Calculated properties

compound, system, theory, remark, result
"NH₂/NH-terminated amorphous Si₃N₄ (4.3 NH₂/nm², 4.3 NH/nm²)", "reaction [CH3O3S]* + HfCp(NMe2)3 → NMe2* + [CH3O3S]Hf(C5H5)(NMe2)2 (HfCp(NMe2)3 = (cyclopentadienyl)tris(dimethylamido)hafnium) at a full inhibitor layer of methanesulfonic acid (bound by MeSO3H + NH2* → CH3SO3* + NH3; 3.4 per nm²), 1.16 nm² cell, gas at 10 Pa", transition-state theory on rev-vdW-DF2//r2SCAN+rVV10, "not checked against measurements; from a constrained structure, not a true saddle; its edge-sharing tetrahedra may be unusually reactive; one patch of a glass that a learned potential made; the final products' energy is unknown; the slab has a lower form; with estimated vibrations", "log10 of the net rate per site in s⁻¹, ignoring competing reactions (150 °C) -47.2; log10 of the net rate per site in s⁻¹, ignoring competing reactions (250 °C) -39.0; log10 of the net rate per site in s⁻¹, ignoring competing reactions (350 °C) -33.4"
amorphous SiO2 with 4.1 OH per nm², "reaction Mo(CO)6 → Mo(CO)5* + CO at a full inhibitor layer of acetic acid (bound by AcOH + OH* → C2H3O2* + H2O; 3.4 per nm²), less one molecule per cell,, 1.45 nm² cell, gas at 10 Pa", transition-state theory on r2SCAN+rVV10, not checked against measurements; one patch of a glass that a learned potential made; the slab has a lower form; with estimated vibrations, "log10 of the net rate per site in s⁻¹, ignoring competing reactions (150 °C) -9.2; log10 of the net rate per site in s⁻¹, ignoring competing reactions (250 °C) -7.3; log10 of the net rate per site in s⁻¹, ignoring competing reactions (350 °C) -6.1"
bare Ru(0001), "reaction NH3 → NH2* + H*, 1.01 nm² cell, gas at 10 Pa", transition-state theory on optB88-vdW//r2SCAN+rVV10, r2SCAN+rVV10 missed its lab check on sticking probabilities; assumes that the H is carried off, "log10 of the net rate per site in s⁻¹, ignoring competing reactions (150 °C) -0.7; log10 of the net rate per site in s⁻¹, ignoring competing reactions (250 °C) 0.9; log10 of the net rate per site in s⁻¹, ignoring competing reactions (350 °C) 1.0; log10 of the net rate per site in s⁻¹, ignoring competing reactions (450 °C) 1.1"
amorphous Al₂O₃ with 7.2 OH per 100 Å² of surface, "reaction PhCOOH → C7H5O2* + H* (by O-H scission; PhCOOH = benzoic acid), 1.11 nm² cell, gas at 10 Pa", transition-state theory on r2SCAN+rVV10, "this method missed its lab check on sticking probabilities; includes a surface proton's move; one patch of a glass that a learned potential made; other bonds change too; the product can fall back, so it assumes a further step that takes 1 s; the slab has a lower form", "log10 of the net rate per site in s⁻¹, ignoring competing reactions (150 °C) 0.2; log10 of the net rate per site in s⁻¹, ignoring competing reactions (250 °C) 0.2; log10 of the net rate per site in s⁻¹, ignoring competing reactions (350 °C) -1.3; log10 of the net rate per site in s⁻¹, ignoring competing reactions (450 °C) -3.1"
bare W(110) slab, "reaction SiMe3(NEt2) → C7H18NSi* + H* (by C-H scission; SiMe3(NEt2) = (diethylamino)trimethylsilane), 1.13 nm² cell, gas at 10 Pa", transition-state theory on r2SCAN+rVV10, this method missed its lab check on sticking probabilities; assumes that the H is carried off, "log10 of the net rate per site in s⁻¹, ignoring competing reactions (150 °C) 4.3; log10 of the net rate per site in s⁻¹, ignoring competing reactions (250 °C) 4.3; log10 of the net rate per site in s⁻¹, ignoring competing reactions (350 °C) 4.0; log10 of the net rate per site in s⁻¹, ignoring competing reactions (450 °C) 3.3"
bare Cu(111) slab, "reaction HfCp(NMe2)3 → C11H22HfN3* + H* (by C-H scission; HfCp(NMe2)3 = (cyclopentadienyl)tris(dimethylamido)hafnium) at a full inhibitor layer of aniline (bound by aniline → C6H6N* + ½ H2; 5.4 per nm²), less one molecule per cell,, 1.48 nm² cell, gas at 10 Pa", transition-state theory on r2SCAN+rVV10, "not checked against measurements; a product has no bond to the surface, and might desorb; an unconfirmed saddle; with estimated vibrations", "log10 of the net rate per site in s⁻¹, ignoring competing reactions (150 °C) -21.6; log10 of the net rate per site in s⁻¹, ignoring competing reactions (250 °C) -18.0; log10 of the net rate per site in s⁻¹, ignoring competing reactions (350 °C) -15.5"
amorphous HfO₂ with 6.7 OH per 100 Å² of surface, "reaction O-H* + HfCp2Me2 → O-Hf(C5H5)Me2* + CpH (HfCp2Me2 = bis(cyclopentadienyl)dimethylhafnium) at a full inhibitor layer of butanethiol (bound by BuSH + OH* → C4H9S* + H2O; 3.3 per nm²), less one molecule per cell,, 1.19 nm² cell, gas at 10 Pa", transition-state theory on rev-vdW-DF2//r2SCAN+rVV10, not checked against measurements; one patch of a glass that a learned potential made; with estimated vibrations, "log10 of the net rate per site in s⁻¹, ignoring competing reactions (150 °C) -9.6; log10 of the net rate per site in s⁻¹, ignoring competing reactions (250 °C) -8.3; log10 of the net rate per site in s⁻¹, ignoring competing reactions (350 °C) -7.4"